Calculations on Be2ZnCd2SSe4 (Cc, no. 9) (P1 configuration, 58% heteroatomic pairs) with PET-MAD-S 1.6 (machine-learned potential) yield a heat of formation of -0.84 eV atom⁻¹.
With SevenNet-0 (machine-learned potential), we obtain for TaP (Cmcm) (+1% biaxial strain in the (001) plane) (remark: doubtful: it relaxed to a cell whose proportions differ from the given one's by over 8%) a cell volume per atom of 15.5 Å³ per atom.
Calculations on WNi2Si3 (Pmc2_1, no. 26) with DFT-HSE06 yield a density of states N(E) averaged over approximately EF ± 0.4 eV of 0.159 states/eV per atom.
With WC, we obtain for Sn4S6SeTe (R3m, no. 160) a directionally averaged hole effective mass (harmonic mean) of 1.026 m₀.